Within r²SCAN, Zr substituting for Ti (site 2 of 3) in TaTi3Si4 in Pmmm (1 in 12) is found to have an energy of substitution of 0.12 eV.

Within optB86b-vdW, a (100) thin film of Cu$_3$In$_2$AlO$_6$ (about 14 Å thick (on the ordered crystal's own axes), with S for the outermost O) is found to have an electron work function of 5.00 eV.